DFT results

4H-carborundum, F–Ge complex (F_C–Ge_Si), 4H polytype, charge 0, spin 1/2, on the hexagonal site of Si and the quasi-cubic site of C, about C1 symmetry, nucleus: Si with 3 C at 1.83 to 1.85 Å and 1 Si at 2.65 Å, with the most spin | DFT-HSE06 (remark: the isotropic part lacks core polarization) | A_iso(²⁹Si): -116 MHz | silicon-29 dipolar hyperfine coupling constant (A∥ − A_iso)/2: -53.9 MHz
diamond cubic Si [Fd-3m], In on Si's site next to interstitial Cr, charge +1, spin 2, about Cs symmetry, nucleus: Si with 4 Si at 2.33 to 2.41 Å and 1 Cr at 2.56 Å, 2.56 Å from the atom with the most spin | r2SCAN on HSE06 geometries (remark: the isotropic part lacks core polarization) | A_iso(²⁹Si): 8.06 MHz | silicon-29 dipolar hyperfine coupling constant (A∥ − A_iso)/2: 0.84 MHz